Simulation summary

[r²SCAN] single interstitial Ni atom in a-Si3N4, mean over cells' lowest sites (remark: not checked against measurements; a learned potential made the glass; the guest binds to a flaw of the glass in some cells): transition level above valence band (+2/+1) = 0.54 eV, transition level above valence band (+1/0) = 1.35 eV